According to DFT (PBEsol), orthorhombic HfWTi<sub>2</sub>O<sub>8</sub> (C222, no. 21) has a volume per atom of 12 Å³ per atom.

At the GLLB-SC level, monoclinic SnPtS<sub>4</sub> (C2/m, no. 12) (-1.5% biaxial strain in the (001) plane) shows an electron effective mass m* of 0.40 mₑ.